DFT results

1. LaCl₃ bulk phase (space group P63/m), etch reaction LaCl3(s) + 3 Hacnac(g) → La(acnac)3(g) + 3 HCl(g) (acnac = 4-iminopent-2-en-2-olate): r²SCAN+rVV10 overall energy of reaction per atom etched 3.85 eV